DFT results

adsorbed chlorine atoms on the Al-terminated D0₂₃-ZrAl3(110) surface, surface cell area 1.47 nm² / optB88-vdW//rev-vdW-DF2 (remark: not checked against measurements) / mean formation energy per adsorbate (0.7 per nm², against Cl2(g)) -2.73 eV / mean formation energy per adsorbate (2.7 per nm², against Cl2(g)) -2.63 eV / mean formation energy per adsorbate (4.1 per nm², against Cl2(g)) -2.52 eV / mean formation energy per adsorbate (5.4 per nm², against Cl2(g)) -2.46 eV / mean formation energy per adsorbate (6.8 per nm², against Cl2(g)) -2.43 eV / mean formation energy per adsorbate (8.2 per nm², against Cl2(g)) -2.36 eV
adlayer of dmap on Al-terminated Ni2Al3(10-11), 1.21 nm² cell, dmap: 1-dimethylamino-2-propoxide / optB88-vdW//rev-vdW-DF2 (remark: not checked against measurements; lies above a mixture of thinner and denser layers in rev-vdW-DF2) / mean formation energy per adsorbate (3.3 per nm², against CH4(g), H2O(g), NH3(g) and H2(g)) 2.47 eV